Calculated properties

[optB88-vdW//rev-vdW-DF2] reaction Co(tmeda)(C2H4)* → Co(C2H4)* + tmeda* on Co(0001), tmeda: tetramethylethylenediamine (remark: the same calculation in rev-vdW-DF2 missed its lab check; the barrier may be too low, as DFT didn't follow the whole path): ETS − EIS, with the adsorbed reactant as initial state = 1.16 eV
[HSE06] monoclinic BiSbTe3 (P2/m), Sr-on-Sb substitution (SrSb), an ordered alloy: nearest-neighbour Sr–Te distance, charge state -1 = 3.25 Å, magnitude of the Sr displacement from its lattice site for defect charge -1 = 0.03 Å
[optB88-vdW//rev-vdW-DF2] surface reaction Rh(CH2CHCH2)(CO)2(ads) + O(ads) → Rh(CH2CHCH2)(CO)(ads) + CO2(ads) on Rh(100) (remark: the same calculation in rev-vdW-DF2 missed its lab check; the saddle is only one stage's, and another may be higher; DFT didn't follow the whole path): ETS − EIS, with the reactants adsorbed separately as the initial state = 1.07 eV
[r²SCAN+rVV10 + transition-state theory with a kT/h prefactor] near-interface Hf-O bond (regular, non-defective) in the HfO2/InAs(001) stack with the In-terminated substrate, 3.2 Å into the amorphous HfO2 from interface 1, the upper cation-terminated (001) face of InAs against HfO2, total charge 0, reaction: among the atoms of Hf-O + H2, a step that breaks In-O, In-O, O-Hf, O-Hf, Hf-O and H-H and forms In-O, In-H, O-Hf, O-H, O-Hf, Hf-O and Hf-O (remark: one path at one site in one model; a more direct path may be much lower; not checked against measurements): log10(kf/s⁻¹) with zero-point energy correction at 125 °C = 3.4, log10(kf/s⁻¹) with zero-point energy correction at 400 °C = 7.5, zero-point-corrected log10 of the reverse reaction rate in s⁻¹ at 125 °C = 8.1, zero-point-corrected log10 of the reverse reaction rate in s⁻¹ at 400 °C = 10.3